At the r2SCAN-D4//ωB97X-D3(BJ) level, gaseous CClBrI (name: bromochloroiodomethyl radical) (remark: not checked against measurements) shows an ionisation energy (vertical) of 7.92 eV, a vertical electron affinity of 0.83 eV, an adiabatic electron affinity of 2.22 eV and a vertical detachment energy (VDE) of the anion of 3.04 eV.